With r2SCAN, we obtain for a Si vacancy with added 4 H near the interface of HfO2 on Si(001) (3.1 Å into the Si from interface 1, the upper (001) face of Si against HfO2) (remark: one site in one model; includes a wider rearrangement of the stack; its rebonding leaves an atom further out short of a bond; not checked against measurements) a binding energy (positive if bound) relative to 4 separate atoms of interstitial H 7.9 Å into the Si (Fermi level at mid-gap of Si) of 8.06 eV.